Computed values

MACE-MPA-0 (machine-learned potential) gives CdSc2PbO6 (P-6m2) a cell volume per atom of 14.1 Å³ per atom.